Computed values

compound	symmetry	system	method	remark	result
TiN(111)–orthorhombic Hf0.5Zr0.5O2–TiN(111) sandwich structure with its oxygen content raised by 5.6 atoms/nm²	-	O atom (bonded to 2 Ti at 2.02 to 2.19 Å and 2 Zr at 2.14 to 2.23 Å; 1.6 Å into the orthorhombic Hf0.5Zr0.5O2 from the electrode's outer plane that the polarization points away from) in a stack	PBEsol ΔSCF on r2SCAN geometries	atoms' shifts narrowly missed their lab check; one small model of the interface; the oxide has a head-to-head domain wall; the shift's zero is unsure by a few tenths of an eV	ΔBE(O 1s) vs. the o-Hf0.5Zr0.5O2 mean at 3–5.5 Å from the metal -1.02 eV; initial-state part of the O 1s shift (relative to the mean line 3 to 5.5 Å from the metal in the orthorhombic Hf0.5Zr0.5O2) -0.50 eV; final-state (screening) part of the O 1s shift (relative to the mean line 3 to 5.5 Å from the metal in the orthorhombic Hf0.5Zr0.5O2) -0.52 eV
H adatom on Rh(111) precovered with 6.0 I atoms per nm²	-	supercell area of 1.01 nm²	rev-vdW-DF2	this method missed its lab check on clean surfaces	formation energy relative to H2(g) -0.31 eV; change in adsorbate binding energy from the clean surface (positive = weakened, negative = strengthened) 0.21 eV
SiF4/t-WSi2(112) (Si-terminated)	-	-	detailed balance with unit sticking on rev-vdW-DF2	this method missed its lab check on binding energies	log10 of the desorption rate constant in s⁻¹ at 200 °C 13.1; log10 of the desorption rate constant in s⁻¹ at 300 °C 13.2; log10 of the desorption rate constant in s⁻¹ at 400 °C 13.4
silylation channel of the gas-phase InCl3 + SiHCl3 reaction leading to In(SiCl3)Cl2 + HCl	-	-	ωB97X-D3(BJ)	-	reaction entropy change ΔS at 298 K and a pressure of 1 bar -6.1 J/(mol K); ZPE correction to ΔH_rxn -6.3 kJ mol⁻¹
Si–O bond hydrolysis of the low-k SiCOH model cluster Si(CH3)3-OSiH3 in liquid water	-	direct reaction in pure water with 3 more waters included explicitly, no intermediate adduct	B3LYP-D4/C-PCM	this method missed its lab check	free energy difference at 25 °C between the two points that fix the ωB97M-V barrier (upper minus lower) 150.3 kJ mol⁻¹
InGaZnO4 in the amorphous phase	-	Zn atom (neighbours O at 1.93, 1.99 and 2.09 Å; H at 1.68 Å; nearest metal Ga at 3.09 Å; 1.68 Å from the defect) at interstitial H (charge -1; as H on metal; nearest metals Zn at 1.7 Å, Ga at 1.7 Å, Zn at 2.7 Å, Ga at 3.2 Å and Ga at 3.2 Å)	r2SCAN ΔSCF	not checked against measurements; a learned potential made the glass; usually not the lowest form at this charge; without the cell's charged background, about 0.2 eV higher per unit of positive charge	Zn 2p chemical shift in binding energy, referenced to the average of all Zn sites in the defect-free film -0.02 eV
antipolar orthorhombic (Pbca) Hf0.5Zr0.5O2 with Ga on 6.25% of the cation sites and compensating vacancies on 1.56% of the O sites	-	stress-free, one quasi-random Hf15Zr15Ga2O63 cell	r2SCAN+rVV10	not checked against measurements	shortest pseudocubic lattice parameter 5.003 angstrom; intermediate pseudocubic lattice parameter 5.065 angstrom; largest pseudocubic lattice parameter 5.219 angstrom
β-Ga2O3	-	O_{i}-Ti_{Ga} pair, ground-state configuration in each charge state	r²SCAN	the pair may not be bound; the supercell may bias an open shell's anisotropy; not checked against measurements	lowest eigenvalue of the elastic dipole tensor in charge state +2, with the Fermi level at the VBM (positive for lattice expansion) 6.8 eV; middle eigenvalue of the elastic dipole tensor, charge state +2, EF at the valence band maximum (positive for lattice expansion) 11.3 eV; largest principal value of the elastic dipole tensor in charge state +2 with the Fermi level at the VBM (positive for lattice expansion) 13.0 eV
NiAl(110) surface carrying 17.3 adsorbed bromine atoms per nm², with no adsorbates beforehand	-	removal of one surface atom as Ni(g), 0.92 nm² supercell	rev-vdW-DF2//r2SCAN+rVV10	not checked against measurements; a rebuilt layer, which a real surface needn't reach; an upper bound	removal energy at the easiest site found, with any ligands taken from the surface 4.11 eV
zincblende BP	-	Ga_{B} center, N_defect = 1E+20 cm-3, zero defect charge	r2SCAN + T-matrix and Boltzmann transport	this method missed its lab check	⟨τph-def⁻¹⟩ at 1.5 THz 0.16 ns⁻¹; ⟨τph-def⁻¹⟩ at 2 THz 0.60 ns⁻¹; ⟨τph-def⁻¹⟩ at 3 THz 5.3 ns⁻¹; ⟨τph-def⁻¹⟩ at 4 THz 64 ns⁻¹; ⟨τph-def⁻¹⟩ at 6 THz 110 ns⁻¹; ⟨τph-def⁻¹⟩ at 8 THz 100 ns⁻¹
vapor-phase elimination of atomic Br from SeO2Br to give SeO2	-	-	PBE0-D3(BJ)//ωB97X-D3(BJ)	not checked against measurements	D_0 0.45 eV
the gas-phase dissociation GaH → Ga + H	-	-	CCSD(T)//ωB97X-D3(BJ)	not checked against measurements	D_0 2.80 eV
Al3Ti	I4/mmm, #139	B at a vacancy trap on the Ti sublattice, B coordination: 5 Al + 3 Ti, off-lattice host Al	r2SCAN+rVV10 on rescaled r2SCAN geometries	not checked against measurements; a site further from the vacancy may bind it more	interstitial B–vacancy binding energy without zero-point correction (positive = attractive) 0.13 eV; trapping energy of interstitial boron at the vacancy (positive if trapping is favourable, including r2SCAN zero-point energy) 0.16 eV
gaseous Ga(vinyl)⁻	-	doublet, anion of: vinylgallium	ωB97X-D3(BJ)	more diffuse functions might bind the anion more; the ion is at best metastable	net atomic charge of gallium in the Hirshfeld scheme -0.48 e; vinyl group Hirshfeld charge -0.52 e; integrated spin density on the Ga atom (Hirshfeld partitioning) 0.79; Hirshfeld spin population on the ethenyl ligand 0.21
PF3⁻ formation from gaseous Rh(PF3)2 by electron-induced ion-pair dissociation, leaving Rh(PF3)⁺	-	-	B2GP-PLYP-D3(BJ)//ωB97X-D3(BJ)	not checked against measurements	thermochemical threshold Eth(0 K) 9.89 eV
Hf0.5Zr0.5O2:(V,N) in the polar Pca2₁ phase, 6.25% cation-site V and 3.12% anion-site N	-	zero external stress, one special quasi-random Hf15Zr15V2O62N2 cell, domain-wall-free switching with interchange of the spacer and polar layers	r2SCAN+rVV10	not checked against measurements; another path to the same state is lower	barrier height for polarization switching 68.8 meV per formula unit
wurtzite Zn0.67Mg0.33O with 4.17% of the anions replaced by S	-	zero stress, one Zn32Mg16O46S2 special quasirandom structure (SQS)	GGA-PBEsol	not checked against measurements	a lattice parameter 3.267 angstrom; unit-cell parameter c 5.214 angstrom
α-cristobalite SiO2(101) with 4.9 single silanols per nm²	-	etch step (*O)3SnF + HF(g) → (*O)2SnF2···*OH (HF adding across the Sn-O back bond; Sn in place of the reacting Si atom), 1.63 nm² cell	HSE06-D3(BJ)//r2SCAN+rVV10 with a CCSD(T) cluster correction	r2SCAN+rVV10 missed its lab check on barriers; a lower adsorbed state, with the proton already passed, may exist	E_act (adsorbed reactants → TS) 0.27 eV
TiO2 glass	-	reaction Ti-O + HF → Ti-F + H-O of one molecule with one Ti-O bond, product side, one reacting bond of 1.88 Å picked for a low-energy TS, attacked Ti centre bearing 6 O, departing O bearing 3 Ti at 94° and 131° to the reacting bond	r2SCAN+rVV10	a learned potential made the glass; other bonds change too; the attacked bond doesn't fully break	interatomic distance from the attacked Ti center to the leaving-group O 2.13 angstrom; d(Ti–F) between the attacked atom and the F from the molecule 1.81 angstrom; F–H distance (F from the molecule, H the transferred atom) 2.41 angstrom; interatomic distance between the departing O and the migrating H 0.97 angstrom
gas-phase reaction NiI → Ni + I	-	-	a collision-limit estimate on CCSD(T)//PBE0-D3(BJ)	not checked against measurements; spin-orbit coupling is treated only roughly; a ground state's spin is unsure	maximum possible log10 k∞ at 200 °C, k∞ in s⁻¹ -14.0; maximum possible log10 k∞ at 300 °C, k∞ in s⁻¹ -9.0; maximum possible log10 k∞ at 400 °C, k∞ in s⁻¹ -5.4
alpha-AlF3 (01-12), 5-fold coordinated site	-	reaction Al* + pyridine(g) → Al(py)* (py = pyridine) at a top Al atom (originally bonded to 5 F), 1.92 nm² supercell	HSE06-D3(BJ)//r2SCAN+rVV10	not checked against measurements	reaction energy of the ligand's uptake -2.14 eV
Al_Hf in free-standing monolayer 1T-HfS2	-	-	rev-vdW-DF2	such values missed their lab check	transition level (+1/-1) above Ev -0.13 eV; transition level (+1/-1) below Ec 1.35 eV; vacuum-referenced (+1/-1) charge transition level -6.64 eV
Cu	Fm-3m	N-O pair (interstitial N and interstitial O), 108-site supercell, 4.34 Å apart, sharing no host neighbours, N beside 6 Cu, O beside 6 Cu	r²SCAN	not checked against measurements; may not be converged with the k-mesh	binding energy (positive for attraction) 0.011 eV
free pair of neutral antimony and lutetium atoms	-	lowest electronic state found, relative to the separated-atom limit	scalar-relativistic r2SCAN	not checked against measurements	interatomic potential at 0.9 Å 431.9 eV; interatomic potential at 1 Å 274.7 eV; interatomic potential at 1.1 Å 179.9 eV; interatomic potential at 1.2 Å 119.1 eV; interatomic potential at 1.3 Å 79.10 eV; interatomic potential at 1.4 Å 52.74 eV